DFT results

Q: What does r2SCAN give for an In atom (bonded to 6 O; to 5 O without the defect; 2.53 Å from the defect) at interstitial H (charge -1; as a hydroxyl; nearest metals In at 2.4 Å, In at 2.5 Å, Zn at 2.6 Å, Zn at 2.8 Å and Ga at 3.1 Å) in low-density amorphous structure of InGaZnO4 at 5.24 grams per cubic centimetre (remark: not checked against measurements; a learned potential made the glass; metals trap two of the electrons, and in HSE06 such forms are almost never as stable as charge +1; includes a lasting rearrangement of the glass; without the cell's charged background, about 0.2 eV higher per unit of positive charge; with the core hole its sign may differ)?
A: The ΔEB(In 1s, initial state) with respect to the pristine-film In average is -0.13 eV and the initial-state ΔBE(In 1s) vs. the same atom without the defect is -0.20 eV.